Simulation summary

AgBaP₃O₉ in P2₁2₁2₁, orthorhombic, hole trapped by its own lattice distortion / r2SCAN / trapping energy E_trap: 1.27 eV / energy level above the valence band maximum: 2.58 eV / lattice deformation energy: 1.31 eV / hopping energy barrier E_hop: 0.50 eV
ZnCaBaP₂ in Cmc2₁, orthorhombic, calcium-on-zinc antisite (Ca_Zn), growth conditions giving the lowest defect formation energy / r2SCAN+rVV10 with HSE06 band edges / formation energy (charge 0, Fermi level at VBM): 0.82 eV